Calculated properties

Task: estimate the ωB97M-V//ωB97X-D3(BJ) result for gaseous OsO4 (name: osmium tetroxide) (remark: not checked against measurements; the double hybrid and the other functionals disagree).
Answer: adiabatic ionization energy 12.40 eV

Q: What does HSE06 on r2SCAN geometries give for an O atom (bonded to 1 In and 2 Ga; 2.72 Å from the defect) at interstitial H (charge +1; as a hydroxyl; nearest metals In at 2.7 Å, In at 2.7 Å, Ga at 2.9 Å, In at 3.6 Å and Ga at 4.0 Å) in low-density a-InGaZnO4 (ρ = 5.53 g/cm³) (remark: such values missed their lab check; a learned potential made the glass)?
A: The quadrupole coupling C_Q of ¹⁷O is -5.20 MHz.